First-principles data

Task: estimate the HLE17 result for Nb substituting for Mg (site 2 of 2) in Mg2SiO4 (P-3m1) (1 in 12).
Answer: net spin moment of the cell 3.02 μB and largest spin moment on one atom 2.202 μB

Task: estimate the HSE03 result for Y3ScAg2 (P4/mmm).
Answer: density of states within about 0.2 eV of the Fermi level 0.873 states/eV per atom

Q: What does r2SCAN give for the MoScC₂ (112̄0) surface (P6₃/mmc, No. 194) (thickness t = 6.2 Å)?
A: The density of states within about 0.2 eV of the Fermi level is 0.538 states/eV per atom.

Task: estimate the HSE06 result for a molybdenum-for-manganese substitution in Ag₃MnSe₄ (I4̄2m, No. 121) (substituted fraction x = 1/4).
Answer: net spin moment of the cell 7.005 μB and largest spin moment on one atom 3.970 μB